DFT results

compound & space group & case & theory & remark & electron spin dipole-dipole part of the fine-structure parameter D [MHz] & magnitude of the zero-field splitting parameter E (spin-spin contribution only) [MHz] \\
\hline
4H-SiC & P6$_{3}$mc & zinc substituting for silicon, polytype: 4H, defect charge: +1, total spin: 3/2, Si site: hexagonal, approx. defect point group: C3v & PBEsol on HSE06 geometries & such values missed their lab check; not corrected for spin contamination; values under 150 MHz may be the supercell's & 97 & 0.00 \\